Q: What does r2SCAN+D3(BJ) give for Na at the Bi position (site 2 of 2) in rhombohedral barium bismuth oxide (R-3, No. 148) (1 in 8) (remark: doubtful: the cell's symmetry or starting geometry may have kept it from a lower structure)?
A: The theoretical electronic gap between occupied and empty levels is 0.000 eV.